First-principles data

1. reaction Ru(cymene)(chd)* → Ru(chd)* + cymene* on Ru(0001) precovered with 5.7 NH per nm², 1.59 nm² cell, chd: 1,3-cyclohexadiene, cymene: p-cymene: optB88-vdW//rev-vdW-DF2 (remark: the same calculation in rev-vdW-DF2 missed its lab check on clean surfaces' barriers; the path may rise further; any barrier to entering the layer is left out; only an estimate, as no saddle converged) energy of the transition state relative to the gas-phase reactant -0.38 eV